We ran DFT (r2SCAN) on Re2PuBa3N8 in P-3m1, trigonal and found that its rhenium 5d occupation number per atom is 4.3, its centre of gravity of the occupied Re 5d states with respect to the top of the valence band is -4.60 eV, its nitrogen 2p occupation number per atom is 4.1 and its centre of gravity of the occupied N 2p states with respect to the top of the valence band is -2.67 eV.
We ran r2SCAN+rVV10 on Au2Se in P4/nmm and found that its average Bader volume of Au is 23.8 Å^3 and its average Bader volume of Se is 24.3 Å^3.